Simulation summary

tetragonal Zn4AgAu5 (P4/mmm, #123), (110)-oriented surface, 8.6 Å slab by r2SCAN meta-GGA -> work function 4.7 eV
tetragonal PtCoW2 (I4/mmm, #139), (100)-oriented surface, 7.5 Å slab by r2SCAN meta-GGA -> work function 4.7 eV
tetragonal Sn2Rh (I4/mcm, #140), (101)-oriented surface, 4.2 Å slab by BEEF-vdW -> work function 4.7 eV
tetragonal RuCrNbTa (P4mm, #99), (110)-oriented surface, 4.4 Å slab by MS-PBEl -> work function 4.4 eV
orthorhombic MoTaS4 (Pmma, #51), sheet, 2L by vdW-DF3-opt2 -> work function 6.2 eV
Mg5TiIr6, (001) film, about 13 Å thick ({110} on the underlying cubic axes) by HSE12s -> work function 4.0 eV
tetragonal ordered Hf0.2Zr0.8Zn (P4/mmm, #123), (110)-oriented surface, 7.0 Å slab by SOGGA -> work function 4.1 eV
Ti4RuPd (P4/mmm), (101) surface, 8.7 Å film by WC -> work function 2.9 eV
tetragonal RuMnSe2 (P-4m2, #115), sheet, 4L by r2SCAN+D3(BJ) (remark: doubtful) -> work function 4.5 eV
WC-type tantalum(III) nitride, (11-20)-oriented surface, 4.4 Å slab by optB88-vdW -> work function 4.5 eV [measured: TaN (phase not stated): work function 4.3 eV (film, approximate, gate metal)]
Sc2ZrN3 (P-3m1), (11-20) surface, 9.5 Å film by DFT (PBEsol) -> work function 2.5 eV
ordered Ba0.75Sr0.25, (001) film, ~14 Å thick ({110} of the parent cubic lattice) by r2SCAN meta-GGA -> work function 2.5 eV